formula	space group	method	formation energy [eV per atom]
MgZnZrSiN4	Pc	DFT-r2SCAN	-1.2
K3Ta8Te4Se6S6	P-6m2	DFT-r2SCAN	-1.1
Mo4GaC3	P6_3/mmc	DFT-r2SCAN	0.0
YB	R-3m	r²SCAN+rVV10	-0.4
LiY2CuSe4	P2/m	DFT-r2SCAN	-1.7
Sr2NiRuO6	I4/m	DFT-r2SCAN	-2.0
Zr3Au4Sn4	P-43m	DFT-r2SCAN	-0.5
MnNi8Ga7	Pmmm	DFT-r2SCAN	-0.4